{"compound": "ZnTe:Sb,Cl ([Sb] = 10^20.2 cm⁻³, [Cl] = 10^17 cm⁻³) grown at 400 °C with anion share 0.3", "method": "VASP (PBEsol)", "log₁₀(p/cm⁻³)": 20.20, "log₁₀ of the concentration of compensating charges in cm⁻³": 15.99, "supersaturation expressed as a chemical potential difference [eV]": 0.658}
{"compound": "BAs:Ge ([Ge] = 10^19 cm⁻³, growth temperature 900 °C, anion share 0.5)", "method": "VASP (PBEsol)", "log₁₀(p/cm⁻³)": 19.00, "acceptor ionization energy EA [eV]": 0.0490, "common logarithm of the solubility per cubic centimeter": 18.67, "supersaturation expressed as a chemical potential difference [eV]": 0.109}
{"compound": "GaAs:Zn ([Zn] = 10^19.35 cm⁻³, growth temperature 800 °C, anion share 0.05)", "method": "VASP (PBEsol)", "log₁₀(p/cm⁻³)": 19.35, "log₁₀ of the concentration of compensating charges in cm⁻³": 12.93, "supersaturation expressed as a chemical potential difference [eV]": -0.356}
{"compound": "Al-doped 4H-SiC (10^20.2 cm⁻³) grown at 1970 °C with an anion share of 1", "method": "Our DFT code (r2SCAN)", "log₁₀(p/cm⁻³)": 19.77, "log₁₀ of the concentration of compensating charges in cm⁻³": 15.67, "common logarithm of the solubility per cubic centimeter": 20.44, "supersaturation expressed as a chemical potential difference [eV]": -0.251}
{"compound": "GaAs with an AlAs content of 35% and zinc doping of 10^17.55 cm⁻³, for a growth temperature of 600 °C and an anion share of 0.42", "method": "VASP (PBEsol with hybrid band edges)", "log₁₀(p/cm⁻³)": 17.45, "acceptor ionization energy EA [eV]": 0.0476, "log₁₀ of the concentration of compensating charges in cm⁻³": 12.32, "supersaturation expressed as a chemical potential difference [eV]": -0.401}
{"compound": "GaAs:Zn ([Zn] = 10^19.3 cm⁻³, growth temperature 900 °C, anion share 1)", "method": "VASP (PBEsol with hybrid band edges)", "log₁₀(p/cm⁻³)": 19.20, "supersaturation expressed as a chemical potential difference [eV]": -0.394}
{"compound": "GaAs:Be ([Be] = 10^19.65 cm⁻³, growth temperature 850 °C, anion share 0.5)", "method": "Our DFT code (r2SCAN)", "log₁₀(p/cm⁻³)": 19.65, "supersaturation expressed as a chemical potential difference [eV]": -0.541}
{"compound": "CuI:Li ([Li] = 10^16.5 cm⁻³, growth temperature 260 °C, anion share 0.92)", "method": "VASP (PBEsol with hybrid band edges)", "log₁₀(p/cm⁻³)": 19.11, "log₁₀ of the concentration of compensating charges in cm⁻³": 17.03, "common logarithm of the solubility per cubic centimeter": 21.29, "supersaturation expressed as a chemical potential difference [eV]": -0.507}